Calculated properties

formula; symmetry; case; theory; substitution energy [eV]
Pt2PdZn4; I4/mmm; Cd substituting for Zn, 1 in 16; r²SCAN; 0.49